vdW-DF-C09 predicts that Au5CuSn6 intermetallic (space group P-3m1) has a D(E) averaged from about 0.4 eV below to about 0.4 eV above EF of 0.326 states/eV per atom.

PET-OMat-S (machine-learned potential) gives Si_{Sn}^{×} in Sn3SiGe4 (space group P-43m) (32-site supercell, all Δμ = 0 relative to the elemental phases) a formation energy E_f of 0.1 eV.

LDA predicts that a neutral H interstitial in Ti2SSe3 (space group P3m1) (24-atom cell) has a D(E) averaged from about 0.4 eV below to about 0.4 eV above EF of 0.349 states/eV per atom.

rev-vdW-DF2 gives tungsten tin selenide (WSnSe4) (space group P-6m2) a cell length a of 3.509 Å and a unit-cell edge length c of 13.00 Å.

PBE gives the (001) surface of rocksalt rubidium fluoride (film 17.2 angstroms in thickness) an IP of 5.7 eV.

HSE06 predicts that the (010) surface of HfTiO4 (hafnium titanate) (space group Pc) (film 9.4 angstroms in thickness) has a theoretical band gap Eg of 4.6 eV. When HfTiO4 (orthorhombic, Pbcn) is measured, the optical gap is 3.42 eV (nanostructure, nanocrystalline sputtered film, allowed indirect transition, optical transmission).

PBE gives a (10-10) slab of GaAs (gallium arsenide) (around 10 angstroms thick, outermost arsenic swapped out for phosphorus) an IP of 5.2 eV.

GLLB-SC predicts that the (100) surface of GaAlN2 (space group Pmn21) (9.4 Å film) has a theoretical band gap Eg of 4.6 eV.

r2SCAN predicts that MnFe5 intermetallic (space group P2/m) has a total magnetic moment per atom of 2.0 μ_B/atom.

LDA predicts that V_{Ag}^{×} in potassium silver telluride (KAgTe) (space group P4/nmm) (simulation box of 24 atoms) has a theoretical maximum gap around the Fermi energy of 0.818 eV and a theoretical gap between the highest occupied and lowest unoccupied levels of 0.000 eV.

PBE predicts that Zn_{Fe} in VFe2Al intermetallic (space group Immm) (biaxial ε∥ = +2% on (110), 25% Zn) has a theoretical gap between the highest occupied and lowest unoccupied levels of 0.000 eV.

PBE predicts that the (110) surface of vanadium nickel silicide (VNiSi) (space group F-43m) (film 3.8 angstroms in thickness) has a work function φ of 4.1 eV.

r2SCAN predicts that V substituting for Mo in MoCrC2 (space group P63/mmc) (1 in 8) has a D(E) averaged from about 0.4 eV below to about 0.4 eV above EF of 0.393 states/eV per atom.

PBE+D3 gives a two-dimensional (2D) nanosheet of Bi2SSeTe (space group R3m) (1L) (remark: doubtful) an E_vac − E_CBM of 4.6 eV.

PBEsol gives P_{As} (site 1 of 4) in niobium molybdenum arsenide (NbMo3As4) (space group Pm) (ε_biaxial = -1%, strain plane (001) in the ordered-cell basis, doping level 1/16) a D(E) averaged from about 0.4 eV below to about 0.4 eV above EF of 0.568 states/eV per atom.

PBE+D3 predicts that the (10-10) surface of hexagonal diamond tin (space group P6_3/mmc) (4.0 Å film with H-terminated surfaces) has an IP of 4.8 eV.